Simulation summary

| Formula | Case | Method | Remark | E_form per adsorbate (mean, 10.0 nm⁻², reference states Al(s), CH₄(g), H₂(g)) [eV] | E_form per adsorbate (mean, 10.8 nm⁻², reference states Al(s), CH₄(g), H₂(g)) [eV] |
|---|---|---|---|---|---|
| Al(CH₃)/Mo(111) | 1.2 nm² cell | rev-vdW-DF2 | not checked against measurements | -0.72 | -0.59 |